| Formula | Symmetry | Functional | Remark | Energy of mixing from Ta2MoGa2 and Ta2MoZn2 in the P4/mbm structure [meV/atom] |
|---|---|---|---|---|
| Ta2MoZnGa | Pmc2_1, no. 26 | AM05 | doubtful: it includes the strain energy of another functional's geometry | -34.77 |